Computed values

Crystal, Symmetry, System, Functional, Remark, Result
θ-Al2O3, C2/m, "Ga on Al's site next to interstitial H, charge +1, C1 symmetry, local vibrational mode: the 2nd highest of 3, a bend or wag of H across its bonds to O and O", DFT-r2SCAN, -, ν_harm 1432 cm⁻¹; harmonic wavenumber for a supercell of 100 lattice sites with single-k-point sampling 1437 cm⁻¹; ω_harm (defect H → D) 1039 cm⁻¹
"hydroxylated monoclinic ZrO2(-111), with 4.5 bridging OH per nm²", -, "band of the O-H stretch of OH bonded to two Zr (one mode per cell) at the reacting site after the step O-H* + HfCl4 → O-HfCl3* + HCl, 1.3 nm² cell", r2SCAN+rVV10, such values missed their lab check in r2SCAN+rVV10; the product may have lower forms, ν̃_harm 3711 cm⁻¹; 0→1 transition wavenumber (Morse oscillator estimate) 3520 cm⁻¹; harmonic frequency with H replaced by D 2701 cm⁻¹
reaction Rh(EtCp)(chd)* + O* → Rh(cyclo[CH2CHCHCHCHCH])(EtCp)* + OH* on Rh(100), -, "chd: 1,3-cyclohexadiene", harmonic transition-state theory on r2SCAN+rVV10//rev-vdW-DF2, "the same calculation in rev-vdW-DF2 missed its lab check on barriers; an adsorbate's ring lies on the surface, and has nearly left its metal", log10 of the reverse reaction rate per site in s⁻¹ at unit coverages and 300 °C -34.3
"elementary step RuO4* → RuO3* + O* on RuSi(110) (CsCl structure, Ru/Si termination) precovered with 14.4 Si nm⁻²", -, surface cell area 0.97 nm², rev-vdW-DF2, "this method missed its lab check on clean surfaces' barriers; the surface itself rearranges; the barrier may be far too high, as the top wasn't joined to the reactant; no saddle, as the path falls straight to the products; further bonds break past the saddle", "maximum energy along the proposed reaction path, relative to the gas-phase reactant -7.42 eV"